Computed values

Compound; Case; Method; Remark; Result
one zinc atom incorporated on the silicon sublattice of NiSi at 0.3 Å below the Ni/Si-terminated (111) face; axes b < a < c; BEEF-vdW on rescaled rev-vdW-DF2 geometries; the same calculation in rev-vdW-DF2 missed its lab check on pure metals; "ΔE_sub (Zn from Zn(s), Si to Si(s)) 0.16 eV; segregation energy relative to the equivalent site 4.9 Å below the surface (negative if this site is favored) -0.43 eV"
one B-for-Si substitution 4.4 Å deep in tetragonal WSi2(112) with Si termination; -; r²SCAN+rVV10 on rescaled rev-vdW-DF2 geometries; the same calculation in rev-vdW-DF2 missed its lab check on pure metals; substitutional impurity formation energy (μ_B set by gaseous BH3 minus 3/2 H2, μ_Si by bulk solid Si) 0.73 eV
Ni_Al in Al3Ti(110) (Al termination, depth 5.4 Å); -; BEEF-vdW on rescaled rev-vdW-DF2 geometries; the same calculation in rev-vdW-DF2 missed its lab check on pure metals; substitution energy relative to bulk Al and ferromagnetic bulk Ni 0.45 eV
substitutional Ga at the Al site 4.3 Å below the Al/Rh-terminated RhAl(110) surface; -; rev-vdW-DF2; this method missed its lab check on pure metals; substitutional impurity formation energy (μ_Ga set by gaseous GaH3 minus 3/2 H2, μ_Al by bulk solid Al) -0.65 eV
Sb_Al in Al3Ta(110) (Al termination, depth 4.0 Å); -; r²SCAN+rVV10 on rescaled rev-vdW-DF2 geometries; the same calculation in rev-vdW-DF2 missed its lab check on pure metals; substitutional impurity formation energy (μ_Sb set by gaseous SbH3 minus 3/2 H2, μ_Al by bulk solid Al) 0.63 eV
O in place of one Pd atom 1.9 Å below the Pd(100) surface; O relaxes off the site; r²SCAN+rVV10 on rescaled rev-vdW-DF2 geometries; "the same calculation in rev-vdW-DF2 missed its lab check on pure metals; metastable, as the impurity lies over 1 eV lower away from the site"; "substitution energy of O for Pd (O referenced to gas-phase H2O minus H2, Pd to solid Pd) 3.35 eV; segregation energy relative to the equivalent site 3.9 Å below the surface (negative if this site is favored) 0.04 eV"
Sb in place of one Al atom in the top plane of the Al-terminated γ-TiAl(110) surface; indices of the four-atom cell; BEEF-vdW on rescaled rev-vdW-DF2 geometries; the same calculation in rev-vdW-DF2 missed its lab check on pure metals; "substitutional impurity formation energy (μ_Sb set by gaseous SbH3 minus 3/2 H2, μ_Al by bulk solid Al) -2.20 eV; segregation energy relative to the equivalent site 5.5 Å below the surface (negative if this site is favored) -1.27 eV"
Cu(110) with one top-layer Cu atom replaced by Mo; -; BEEF-vdW on rescaled rev-vdW-DF2 geometries; "the same calculation in rev-vdW-DF2 missed its lab check on pure metals; magnetic, but relaxed without spin"; "ΔE_sub (Mo from Mo(s), Cu to Cu(s)) 2.82 eV; segregation energy relative to the equivalent site 3.7 Å below the surface (negative if this site is favored) 1.06 eV"
single B_Si defect 4.4 Å beneath the Si-terminated (111) surface of C54-TiSi2; axes a < b < c; RPBE on rescaled rev-vdW-DF2 geometries; "the same calculation in rev-vdW-DF2 missed its lab check on pure metals; the clean surface is partly reconstructed"; substitutional impurity formation energy (μ_B set by gaseous BH3 minus 3/2 H2, μ_Si by bulk solid Si) 0.56 eV
Cl in place of one Sc atom 4.9 Å below the Al/Sc-terminated Al3Sc(111) surface; Cl relaxes off the site; BEEF-vdW on rescaled rev-vdW-DF2 geometries; the same calculation in rev-vdW-DF2 missed its lab check on pure metals; formation energy of substitutional Cl on the Sc site relative to HCl(g) − 1/2 H2(g) and Sc(s) 4.44 eV
F_Si in CoSi2(111) (Si termination, depth 6.1 Å); -; r²SCAN+rVV10 on rescaled rev-vdW-DF2 geometries; "the same calculation in rev-vdW-DF2 missed its lab check on pure metals; the thin clean slab is slightly more stable with its upper planes slid"; formation energy of substitutional F on the Si site relative to HF(g) − 1/2 H2(g) and Si(s) 3.12 eV
Sb in place of one Si atom in the top plane of the Si-terminated NiSi2(111) surface; -; rev-vdW-DF2; this method missed its lab check on pure metals; "substitutional impurity formation energy (μ_Sb set by gaseous SbH3 minus 3/2 H2, μ_Si by bulk solid Si) -1.84 eV; segregation energy relative to the equivalent site 4.6 Å below the surface (negative if this site is favored) -2.13 eV"
substitutional Ag (Ru site, 4.2 Å deep) in Ru/Si-terminated RuSi(110) (CsCl prototype); -; BEEF-vdW on rescaled rev-vdW-DF2 geometries; "the same calculation in rev-vdW-DF2 missed its lab check on pure metals; run without spin, though it may be magnetic"; ΔE_sub (Ag from Ag(s), Ru to Ru(s)) 3.31 eV
Ge in place of one Rh atom 0.5 Å below the Si-terminated MnP-type RhSi(011) surface; axes b < a < c, Ge relaxes off the site; rev-vdW-DF2; "this method missed its lab check on pure metals; metastable, as the impurity lies lower away from the site"; ΔE_sub (Ge from Ge(s), Rh to Rh(s)) 1.50 eV
substitutional Hf at the Co site 4.3 Å below the Co/Si-terminated CoSi(100) surface; -; BEEF-vdW on rescaled rev-vdW-DF2 geometries; "the same calculation in rev-vdW-DF2 missed its lab check on pure metals; the clean slab may be magnetic"; E_f(Hf_Co) vs. solid Hf and FM bulk Co 2.62 eV
one molybdenum atom incorporated on the scandium sublattice in the outermost plane of the scandium-terminated (010) face of ScSi; axes c < a < b; rev-vdW-DF2; this method missed its lab check on pure metals; ΔE_sub (Mo from Mo(s), Sc to Sc(s)) 1.86 eV
Rh(100) with one top-layer Rh atom replaced by Hf; -; rev-vdW-DF2; this method missed its lab check on pure metals; "ΔE_sub (Hf from Hf(s), Rh to Rh(s)) -2.58 eV; segregation energy relative to the equivalent site 3.7 Å below the surface (negative if this site is favored) -0.29 eV"
one bromine atom incorporated on the iridium sublattice of IrAl at 4.4 Å below the Al/Ir-terminated (110) face; -; BEEF-vdW on rescaled rev-vdW-DF2 geometries; the same calculation in rev-vdW-DF2 missed its lab check on pure metals; formation energy of substitutional Br on the Ir site relative to HBr(g) − 1/2 H2(g) and Ir(s) 6.26 eV
single indium atom substituted into the molybdenum lattice 4.6 Å beneath the (100) face; -; r²SCAN+rVV10 on rescaled rev-vdW-DF2 geometries; the same calculation in rev-vdW-DF2 missed its lab check on pure metals; substitutional impurity formation energy (μ_In set by gaseous InH3 minus 3/2 H2, μ_Mo by bulk solid Mo) -0.79 eV
P substituting for one Ni atom 5.2 Å beneath the (100) surface of ferromagnetic Ni; -; BEEF-vdW on rescaled rev-vdW-DF2 geometries; the same calculation in rev-vdW-DF2 missed its lab check on pure metals; substitution energy ΔE_sub (P source: PH3 gas minus 3/2 H2, Ni sink: bulk ferromagnetic Ni) -1.05 eV
one Ni atom filling a single Mo vacancy 2.4 Å beneath the Si-terminated (110) facet of Mo3Si; -; BEEF-vdW on rescaled rev-vdW-DF2 geometries; the same calculation in rev-vdW-DF2 missed its lab check on pure metals; "substitution energy relative to bulk Mo and ferromagnetic bulk Ni 0.68 eV; segregation energy relative to the equivalent site 4.1 Å below the surface (negative if this site is favored) -0.44 eV"
B_Si in PtSi(011) (Si termination, depth 1.9 Å); axes b < a < c; rev-vdW-DF2; this method missed its lab check on pure metals; "substitutional impurity formation energy (μ_B set by gaseous BH3 minus 3/2 H2, μ_Si by bulk solid Si) 0.31 eV; segregation energy relative to the equivalent site 5.1 Å below the surface (negative if this site is favored) -0.01 eV"
one As atom filling a single Ta vacancy 0.8 Å beneath the Si-terminated (10-12) facet of TaSi2; As relaxes off the site; rev-vdW-DF2; this method missed its lab check on pure metals; substitutional impurity formation energy (μ_As set by gaseous AsH3 minus 3/2 H2, μ_Ta by bulk solid Ta) 0.69 eV
substitutional Mg at the Mo site 5.0 Å below the Si-terminated (112) surface of tetragonal MoSi2; -; RPBE on rescaled rev-vdW-DF2 geometries; the same calculation in rev-vdW-DF2 missed its lab check on pure metals; ΔE_sub (Mg from Mg(s), Mo to Mo(s)) 2.92 eV
Mg in place of one Ir atom in the top plane of the Ir(100) surface; -; BEEF-vdW on rescaled rev-vdW-DF2 geometries; "the same calculation in rev-vdW-DF2 missed its lab check on pure metals; the real surface reconstructs, unlike this one"; "ΔE_sub (Mg from Mg(s), Ir to Ir(s)) -1.52 eV; segregation energy relative to the equivalent site 3.8 Å below the surface (negative if this site is favored) -0.97 eV"
Zr_Cu in CuAl2(001) (θ phase, Al-terminated, site depth 1.0 Å); Zr relaxes off the site; RPBE on rescaled rev-vdW-DF2 geometries; "the same calculation in rev-vdW-DF2 missed its lab check on pure metals; a whole plane shifted sideways, so it may depend on the slab's size"; ΔE_sub (Zr from Zr(s), Cu to Cu(s)) 0.41 eV
Mg in place of one Co atom 4.0 Å below the ferromagnetic Co(0001) surface; -; r²SCAN+rVV10 on rescaled rev-vdW-DF2 geometries; the same calculation in rev-vdW-DF2 missed its lab check on pure metals; E_f(Mg_Co) vs. solid Mg and FM bulk Co 1.07 eV
one O atom filling a single Ir vacancy 0.8 Å beneath the Si-terminated (011) facet of IrSi; axes b < a < c, O relaxes off the site; RPBE on rescaled rev-vdW-DF2 geometries; the same calculation in rev-vdW-DF2 missed its lab check on pure metals; "substitution energy of O for Ir (O referenced to gas-phase H2O minus H2, Ir to solid Ir) 1.20 eV; segregation energy relative to the equivalent site 3.5 Å below the surface (negative if this site is favored) -1.10 eV"
one O atom filling a single Ru vacancy 4.3 Å beneath the Al-terminated (100) facet of RuAl; O relaxes off the site; r²SCAN+rVV10 on rescaled rev-vdW-DF2 geometries; the same calculation in rev-vdW-DF2 missed its lab check on pure metals; substitution energy of O for Ru (O referenced to gas-phase H2O minus H2, Ru to solid Ru) 2.33 eV
one Pt atom filling a single Ni vacancy 1.4 Å beneath the Al-terminated (100) facet of NiAl; -; r²SCAN+rVV10 on rescaled rev-vdW-DF2 geometries; "the same calculation in rev-vdW-DF2 missed its lab check on pure metals; the clean slab may be magnetic"; E_f(Pt_Ni) vs. solid Pt and FM bulk Ni -0.67 eV
Si in place of one Nb atom 4.6 Å below the Nb(110) surface; -; BEEF-vdW on rescaled rev-vdW-DF2 geometries; the same calculation in rev-vdW-DF2 missed its lab check on pure metals; ΔE_sub (Si from Si(s), Nb to Nb(s)) -1.05 eV
one chlorine atom incorporated on the cobalt sublattice of CoAl at 2.1 Å below the Al/Co-terminated (110) face; Cl relaxes off the site; RPBE on rescaled rev-vdW-DF2 geometries; the same calculation in rev-vdW-DF2 missed its lab check on pure metals; "substitutional defect formation energy E_f (Cl source: gaseous HCl − ½ H2, Co sink: ferromagnetic solid Co) 4.16 eV; segregation energy relative to the equivalent site 4.1 Å below the surface (negative if this site is favored) -1.18 eV"